According to DFT (r2SCAN), carbon trapped by the silicon vacancy in RuSi (space group Pm-3m, cubic) (C coordinated by 1 Si and 4 Ru) has a C vibrational energy ħω (lowest of three modes, frozen host lattice) of 77 meV, a second-lowest of the three local vibrational mode energies of C (host atoms fixed) of 77 meV and a highest vibrational mode energy ħω of C (host atoms fixed) of 77 meV. According to DFT (r2SCAN), diffusion of interstitial carbon in CoAl (space group Pm-3m, cubic) (highest saddle point along the three-dimensional migration path, C adjacent to 4 Co and 2 Al) (remark: run without spin, though r2SCAN would give the crystal moments) has a lower vibrational energy ħω of C perpendicular to the migration path (host atoms fixed) of 89 meV and a ħω of C (stiffer of two modes perpendicular to the path, fixed host) of 100 meV. According to DFT (r2SCAN), carbon trapped by the aluminum vacancy in NiAl (space group Pm-3m, cubic) (C surrounded by 5 Ni and 1 Al, with matrix Ni pushed off the lattice sites) has a C vibrational energy ħω (lowest of three modes, frozen host lattice) of 57 meV, a second-lowest of the three local vibrational mode energies of C (host atoms fixed) of 71 meV and a highest vibrational mode energy ħω of C (host atoms fixed) of 96 meV. At the DFT (r2SCAN) level, carbon in an interstitial position in TiSi (space group Pnma, orthorhombic) (another low-lying interstitial site, carbon adjacent to 4 titanium and 2 silicon atoms, 1.78 Å from the nearest titanium position in the perfect crystal) shows a C vibrational energy ħω (lowest of three modes, frozen host lattice) of 55 meV, a second-lowest of the three local vibrational mode energies of C (host atoms fixed) of 59 meV and a highest vibrational mode energy ħω of C (host atoms fixed) of 90 meV. At the DFT (r2SCAN) level, diffusion of interstitial carbon in Ti2N (space group P42/mnm, tetragonal) (at rest C takes a site of N and pushes that atom out, at the highest saddle for diffusion along [001], C next to 4 Ti) shows a lower vibrational energy ħω of C perpendicular to the migration path (host atoms fixed) of 86 meV and a ħω of C (stiffer of two modes perpendicular to the path, fixed host) of 86 meV. At the DFT (r2SCAN) level, C trapped at a vacancy in Ir (space group Fm-3m) (C next to 5 Ir) shows a C vibrational energy ħω (lowest of three modes, frozen host lattice) of 53 meV, a second-lowest of the three local vibrational mode energies of C (host atoms fixed) of 85 meV and a highest vibrational mode energy ħω of C (host atoms fixed) of 85 meV. At the RPBE level, C at a vacancy trap site in Fe (space group Im-3m, cubic) (FM order, CN(C–Fe) = 5) shows a C vibrational energy ħω (lowest of three modes, frozen host lattice) of 48 meV, a second-lowest of the three local vibrational mode energies of C (host atoms fixed) of 62 meV and a highest vibrational mode energy ħω of C (host atoms fixed) of 62 meV. According to DFT (r2SCAN), carbon in an interstitial position in TiSi2 (space group Fddd, orthorhombic) (C at its preferred site, with 4 Si in its coordination shell) has a C vibrational energy ħω (lowest of three modes, frozen host lattice) of 42 meV, a second-lowest of the three local vibrational mode energies of C (host atoms fixed) of 64 meV and a highest vibrational mode energy ħω of C (host atoms fixed) of 69 meV.